First-principles data

Calculations on an O vacancy in the interface region of GeO₂ on Ge(001), model 2 (1.5 Å into the Ge from interface 1, total charge 0, reaction: Ge-Ge + H2 → Ge-H + H-Ge) with r²SCAN (remark: one path at one site in one model; the products have a lower arrangement; not checked against measurements) yield a final-state energy relative to the isolated neutral site and gas-phase H₂ of 1.21 eV.
Calculations on O vacancy close to the GaN(1-100)/SiO₂ interface (0.7 Å into the amorphous SiO2 from interface 1, total charge 0, reaction: the O vacancy + H2 → 2 H on its cations) with RPBE (remark: one path at one site in one model; an end point may not be fully relaxed; the path dips below its end; the end differs between HSE06 and r2SCAN; not checked against measurements) yield a final-state energy relative to the isolated neutral site and gas-phase H₂ of 1.71 eV.
With r²SCAN, we obtain for a single oxygen vacancy near the interface between (100)-oriented orthorhombic HfO₂ and the amorphous SiO₂ beneath it (3.0 Å into the orthorhombic HfO2 from interface 1, total charge 0, reaction: among the atoms of the O vacancy + H2, a step that breaks Hf-H and forms Hf-H and Hf-H) (remark: one path at one site in one model; not checked against measurements) a final-state energy relative to the isolated neutral site and gas-phase H₂ of -1.12 eV.